DFT results

We ran r²SCAN+rVV10 on the etch step (*Ge)2(*GeH)SiH + H2O(g) → (*Ge)2SiH(OH) + *GeH2 (H2O breaking the Si-Ge dimer bond) on H-terminated Si0.5Ge0.5(100)-(2×1) surface with one H per dimer atom (at a site where one Si atom starts bonded to H at 1.49, Ge at 2.38, Ge at 2.39, Ge at 2.44 Å, 1.22 nm² cell) (remark: one random arrangement of the alloy) and found that its zero-point correction to the activation barrier (from the adsorbed state) is 0.00 eV, its zero-point correction to the transition-state energy (relative to the separated reactants) is 0.05 eV, its zero-point correction to the adsorption energy before reaction is 0.05 eV and its zero-point correction to the reaction energy (from the separated reactants to the product) is 0.00 eV.
We ran LAK on r²SCAN geometries on a Zn atom (bonded to 3 O; 2.57 Å from the defect) at an O vacancy (charge 0; the missing O was bonded to 2 In and 2 Zn; nearest metals In at 2.1 Å, In at 2.1 Å, Zn at 2.5 Å, Zn at 2.6 Å and Ga at 3.7 Å) in low-density amorphous InGaZnO4 (5.24 g/cm³) (remark: such values missed their lab check; a learned potential made the glass; includes a lasting rearrangement of the glass) and found that its quadrupole coupling C_Q of ⁶⁷Zn is 48.0 MHz.
We ran B2GP-PLYP-D3(BJ)//ωB97X-D3(BJ) on gaseous ZnCl(NEt2) (name: chloro(diethylamido)zinc) (remark: not checked against measurements) and found that its vertical ionization energy is 7.91 eV, its adiabatic ionization energy is 7.71 eV, its adiabatic electron affinity is 0.39 eV and its anion vertical detachment energy is 1.71 eV.
We ran ωB97X-D3(BJ) on gaseous Al(SiH3)2 (name: bis(silyl)aluminium) and found that its Al-Si distance (center to ligand) is 2.453 Å and its Si-Al-Si angle is 117 degrees.
When an adlayer of EtCp on Al/Ni-terminated NiAl(110) (1.64 nm² cell) is calculated with rev-vdW-DF2 (remark: not checked against measurements), the mean formation energy per adsorbate (0.6 per nm², against CH4(g) and H2(g)) is 6.45 eV, the mean formation energy per adsorbate (1.2 per nm², against CH4(g) and H2(g)) is 6.50 eV, the mean formation energy per adsorbate (1.8 per nm², against CH4(g) and H2(g)) is 6.51 eV, the mean formation energy per adsorbate (2.4 per nm², against CH4(g) and H2(g)) is 6.57 eV and the mean formation energy per adsorbate (4.3 per nm², against CH4(g) and H2(g)) is 6.81 eV.
When a defect pair of substitutional Te and substitutional Au (Te_Si–Au_Si) in elemental silicon-I (net spin 1 μB at charge 0 and 0 μB at charge -1) is calculated with HISS (remark: such values missed their lab check), the vertical emission energy if radiative (electron capture at charge 0) is 0.15 eV, the vertical photoionization energy (electron release from charge -1) is 0.47 eV, the vertical emission energy if radiative (hole capture at charge -1) is 0.95 eV and the vertical photoionization energy (hole release from charge 0) is 1.27 eV.
When planar-constrained hexagonal h-AlN with 33.3% of the cations replaced by Gd (clamped to the wurtzite phase's (0001) plane at +1% biaxial strain, one quasi-random Al32Gd16N48 cell) is calculated with DFT-PBEsol (remark: not checked against measurements), the lattice constant a is 3.388 Å and the lattice constant c is 4.903 Å.
We ran r²SCAN+rVV10 on (dimethylamino)trimethylsilane adsorbed on Al2O3 (amorphous, bare surface) (1.11 nm² cell) (remark: one patch of a glass that a learned potential made) and found that its shortest distance from the molecule's N to the surface's Al is 2.01 Å, its elongation of the molecule's most stretched Si-N bond on adsorption is 6 % and its net Bader charge of the adsorbed molecule is 0.01 e.
We ran ωB97M-V//ωB97X-D3(BJ) on the homogeneous gas-phase protolytic reaction between RuOF4 and N2H4 producing RuO(NH2NH)F3 and HF (remark: this method missed its lab check on activation energies) and found that its activation enthalpy at 298 K (from separated reactants, singlet path) is -64.9 kJ/mol.
We ran CCSD(T)//ωB97X-D3(BJ) on the gas-phase dissociative ionization e⁻ + (SiMeCl2)2 → CH3SiCl2SiCl2CH2⁺ (rearranged) + H + 2 e⁻ (parent molecule: 1,1,2,2-tetrachloro-1,2-dimethyldisilane) (remark: not checked against measurements) and found that its thermochemical threshold energy at 0 K is 10.15 eV.
When a Si vacancy (V_Si) in sinoite (disilicon dinitride oxide) (net spin 0 μB at charge 0 and 1 μB at charge -1, in a metastable form at charge -1) is calculated with HSE06 + one-dimensional multiphonon theory (remark: one charge is never the lowest (negative U); such values missed their lab check badly, and real capture can be far faster), the direct multiphonon capture cross-section at 300 K (electron capture at charge 0) is 1.6e-22 cm², the direct multiphonon capture cross-section at 150 K (electron capture at charge 0) is 1e-22 cm², the direct multiphonon capture cross-section at 450 K (electron capture at charge 0) is 4.9e-22 cm², the direct multiphonon capture coefficient at 300 K (electron capture at charge 0) is 2.7e-15 cm³/s and the activation energy of the capture cross-section near 300 K (electron capture at charge 0) is 0.05 eV.
When gaseous ReMe3 (name: trimethylrhenium) is calculated with binary-encounter-Bethe (BEB) theory on Hartree-Fock orbitals with an ωB97M-V threshold (remark: not checked against measurements; Hartree-Fock's electronic state may differ from DFT's), the electron-impact ionization rate coefficient (Maxwellian electrons, kT = 2 eV) is 9.1e-16 m³/s, the electron-impact ionization rate coefficient (Maxwellian electrons, kT = 3 eV) is 5e-15 m³/s, the electron-impact ionization rate coefficient (Maxwellian electrons, kT = 5 eV) is 2.6e-14 m³/s and the electron-impact ionization rate coefficient (Maxwellian electrons, kT = 10 eV) is 1.2e-13 m³/s.
When the reaction cyclo[C(CHC)CHCHCHCH]* + O* → cyclo[C(CHC)CCHCHCH]* + OH* on Ir(111) is calculated with harmonic transition-state theory on rev-vdW-DF2 (remark: this method missed its lab check on barriers; the barrier may be too low, as DFT didn't follow the whole path), the log10 of the forward rate constant in s⁻¹ (200 °C, per site at unit coverages) is -1.6, the log10 of the forward rate constant in s⁻¹ (300 °C, per site at unit coverages) is 1.0, the log10 of the forward rate constant in s⁻¹ (400 °C, per site at unit coverages) is 2.8 and the log10 of the backward rate constant in s⁻¹ (300 °C, per site at unit coverages) is 7.5.
When single Cs atom on freestanding pristine monolayer 1T-ZrS2 is calculated with RPBE on r²SCAN+rVV10 geometries (remark: the same calculation in r2SCAN+rVV10 missed its lab check; may not be converged), the energy relative to the free atom (at the transition state for passing through) is 4.20 eV.
We ran hybrid DFT (HSE06) on a Si dangling bond (backed by two Ge and one O) near the interface of HfO2/SiO2 on Si0.75Ge0.25(001) strained to Si (0.4 Å into the Si0.75Ge0.25 from interface 4, the lower (001) face of Si0.75Ge0.25 against SiO2, total charge 0, reaction: Si• + H2 → Si-H + H) (remark: one path at one site in one model; the released atom ends up bonded, not free; this method missed its lab check) and found that its energy of the initial state relative to the neutral dangling bond alone and H2 in the gas is -0.11 eV, its energy of the transition state relative to the neutral dangling bond alone and H2 in the gas is 0.89 eV and its reaction energy from separated reactants to separated products is 0.89 eV.
When a 5-layer stack of WS2 in AbA CaC AbA BaB AcA stacking (sites lettered from the bottom, anions in capitals) is calculated with optB86b-vdW (remark: not checked against measurements), the spacing between the facing atomic planes of layers 1 and 2 (from the bottom) is 3.068 Å, the spacing between the facing atomic planes of layers 2 and 3 (from the bottom) is 3.066 Å, the spacing between the facing atomic planes of layers 3 and 4 (from the bottom) is 3.074 Å and the spacing between the facing atomic planes of layers 4 and 5 (from the bottom) is 3.067 Å.
When an O atom (bonded to 2 Ga and 2 Zn; 2.52 Å from the defect) at interstitial H (charge -1; as H on metal; nearest metals Ga at 1.6 Å, Zn at 1.9 Å, Ga at 2.5 Å, Zn at 3.2 Å and Zn at 3.5 Å) in amorphous multicomponent oxide with In, Ga and Zn cations in a mole ratio of 1:3:6 is calculated with LAK on r²SCAN geometries (remark: such values missed their lab check; a learned potential made the glass; usually not the lowest form at this charge), the quadrupole coupling C_Q of ¹⁷O is -2.29 MHz.
We ran a mean-field microkinetic model on RPBE//rev-vdW-DF2 (worse than guessing on published processes) on thermal ALD, film: CoSi, starting surface: CoSi(100), mixed Co/Si termination, pulse sequence: Co(CO)3(NO), SiHCl3, H2 (doses: 10 Pa for 2 s then 100 Pa for 10 s then 100 Pa for 10 s, with 5 s purges) (remark: this model missed its lab check; growth from the precursor alone may be false; the model has no sink for the precursor's carbon, so any that stays limits growth; saturation is unsure, as dense layers rebuild the surface; self-limited growth, with solid SiO2 favoured) and found that its net Co growth per cycle (200 °C) is 1.2 atoms/nm² and its net Si growth per cycle (200 °C) is 1.2 atoms/nm².
When a regular O atom near the interface of amorphous HfO2 on amorphous InGa3Zn2O8 (5.8 Å into the amorphous HfO2 from interface 1, total charge +1, reaction: O-H → H on another O, sought towards the channel's middle) is calculated with r²SCAN + harmonic transition-state theory (remark: one path at one site in one model; the reactants have a lower arrangement; only H's modes are counted; no tunnelling; not checked against measurements), the kinetic isotope effect on the forward rate, hydrogen over deuterium (at 125 °C) is 3.8 and the kinetic isotope effect on the forward rate, hydrogen over deuterium (at 400 °C) is 2.3.
We ran ωB97M-V//r²SCAN+rVV10 on the reaction AlCl3(g) + NH2* → NH(AlCl2)* + HCl(g) (exchange with a surface group; the two bonds swap partners) at a surface Ga atom on H-terminated GaN(0001) apart from the reaction site (H on three top atoms in four, a neighbouring Ga bears H, 1.05 nm² cell) (remark: not checked against measurements; no saddle was found; the surface rearranged as it relaxed) and found that its activation barrier (from the adsorbed state) is 2.28 eV and its overall barrier (largest rise from any state to a later one, desorption included) is 2.28 eV.
When an O atom (bonded to 3 In and 1 Zn; 3.30 Å from the defect) at interstitial H (charge -1; as H on metal; nearest metals In at 1.8 Å, In at 2.1 Å, In at 2.7 Å, Zn at 3.1 Å and Zn at 3.4 Å) in a-InZnO (In:Zn = 2:1) is calculated with DFT (r2SCAN) (remark: not checked against measurements; a learned potential made the glass; usually not the lowest form at this charge; without the cell's charged background, about 0.2 eV higher per unit of positive charge; with the core hole its sign may differ), the initial-state O 1s binding-energy shift (relative to its element's mean in the defect-free film) is 0.15 eV and the initial-state O 1s binding-energy shift (relative to the same atom without the defect) is 0.18 eV.
We ran RPBE//rev-vdW-DF2 on Ta(NH3)Br(ads) → Ta(NH3)(ads) + Br(ads) on ε-TaN(10-11) (N termination) (remark: this method puts whole depositions too far uphill) and found that its reaction energy (each species adsorbed separately) is 0.19 eV.
When vanadium metal [#229] is calculated with r²SCAN + spin-orbit coupling (remark: not checked against measurements), the product ρλ of resistivity and mean free path (constant mean free path) is 3.52 ×10⁻¹⁶ Ω m².
We ran r²SCAN-D4//ωB97X-D3(BJ) on the gas-phase dissociative electron attachment e⁻ + tBuNH2 → NHtBu + H⁻ (parent molecule: tert-butylamine) (remark: not checked against measurements) and found that its thermochemical threshold energy at 0 K is 3.36 eV.
We ran ωB97X-D3(BJ) on gaseous SnH3(vinyl)⁻ (doublet, anion of: trihydrido(vinyl)tin) (remark: the ion is at best metastable) and found that its highest Hirshfeld spin population on one lone H on the central Sn is 0.21 and its Hirshfeld spin population on the vinyl ligand is 0.26.
When the removal of one surface atom as GeO(g) on clean p(2×2)-reconstructed Ge(100) surface with asymmetric (buckled) dimers after uptake of 0.8 O atoms/nm² (1.28 nm² cell) is calculated with HSE06//r²SCAN+rVV10 (remark: not checked against measurements; a rebuilt layer, which a real surface needn't reach; an upper bound), the removal energy (at the easiest site found, with any ligands taken from the surface) is 3.31 eV.
When an interstitial K atom in Si-rich hydrogenated amorphous silicon nitride (a-SiN:H) containing 13 at.% H (charge +1, mean over cells) is calculated with DFT (r2SCAN) (remark: the glass is a bond-switching model), the net spin moment (at the start of migration) is 0 μB, the distance from K to its nearest atom (at the start of migration) is 2.44 Å and the strain energy of the glass (at the start of migration) is 0.28 eV.
When substitutional Al on the Cu site at the metastable variant of the Σ5 (310)[001] symmetric tilt grain boundary in θ-CuAl2 (one antisite atom per 0.91 nm²) is calculated with DFT (r2SCAN) (remark: not checked against measurements), the segregation energy from a substitutional site in bulk CuAl2 (negative if bound) (most stable site) is -0.26 eV.
We ran B2GP-PLYP-D3(BJ)//ωB97X-D3(BJ) on the process PH2(CF3)(g) + e⁻ → PH(CF3)(g) + H⁺(g) + 2e⁻ (remark: not checked against measurements) and found that its thermochemical threshold energy at 0 K is 16.98 eV.
We ran hybrid DFT (HSE06) on B on Te's site in ZnTe [F-43m] and found that its emission width at 300 K (electron capture at charge -1) is 0.32 eV.
We ran DFT (r2SCAN) on Cu on Ru's site in amorphous Ru80P20 (mean over sites) (remark: a learned potential made the glass) and found that its Bader charge of Cu is 0.12 e, its Bader volume of Cu is 11.0 Å³, its magnetic moment of Cu is 0.0 μB and its distance from Cu to its nearest atom is 2.34 Å.
We ran ωB97M(2) with measured sublimation enthalpies and rev-vdW-DF2's formation energy of the solid on the reaction Ti(CH3)2Cp2(g) + 3 [Al(CH3)2Cl]2(g) + 13/2 H2(g) → Al3Ti(s) + 3 Al(CH3)Cl2(g) + 2 CpH(g) + 11 CH4(g) (remark: the same calculation in ωB97M-V missed its lab check) and found that its reaction enthalpy at 298 K is -1.69 eV.